Computed values

AM05 gives trigonal CsGaBiH(11-20) surface (P3m1) (thickness t = 11.3 Å) (remark: doubtful: it includes the strain energy of another functional's geometry) a surface energy σ of 0.3 J/m².
PET-OMat-S (machine-learned potential) gives orthorhombic Rh2Ge(1 0 0) surface (Pnma) (thickness t = 5.4 Å) a surface energy σ of 1.6 J/m².
DFT (r2SCAN) predicts that tetragonal TiNi2Si3(1 0 1) surface (I4/mmm) (thickness t = 7.3 Å) has a surface energy σ of 1.9 J/m².
vdW-DF2 gives monoclinic Hg3S2Se(0 1 0) surface (Cc) (thickness t = 6.3 Å) (remark: doubtful: it includes the strain energy of another functional's geometry) a surface energy σ of 0.4 J/m².
vdW-DF gives tetragonal K2MnI5(1 0 0) surface (I4mm) (thickness t = 8.3 Å) (remark: doubtful: it includes the strain energy of another functional's geometry) a surface energy σ of 0.1 J/m².
DFT-PBEsol gives the (001) surface of Zr6Zn5In (Immm) (19.6 Å film) a surface energy σ of 1.8 J/m².
WC predicts that tetragonal SrPt2GaAl(1 0 0) surface (I-4m2) (thickness t = 10.5 Å) (remark: doubtful: it includes the strain energy of another functional's geometry) has a surface energy σ of 1.3 J/m².
hybrid DFT (HSE06) gives the (100) surface of Zr4PtCu (I422) (6.6 Å film) (remark: doubtful: it includes the strain energy of another functional's geometry) a surface energy σ of 1.8 J/m².